At the RPBE level, Ca2 O6 Sr1 W1 (#146) (compare: mixture) shows a GGA-RPBE energy gap of 3.26 eV.
According to RPBE, Cs3 Mo1 O3 (#148) (compare: mixture) has a GGA-RPBE energy gap of 0.00 eV.